Simulation summary

compound, symmetry, functional, formation energy [eV atom⁻¹]
MgYbGa4, P-6m2, PBEsol, -0.43
Ti2Ru4Ni2AlSi3, I4mm, r2SCAN, -0.65
YbPtGe, Pnma, SevenNet-0 (machine-learned potential), -1.05
PbCd3S4, Cm, PET-OMAD-S (machine-learned potential), -0.54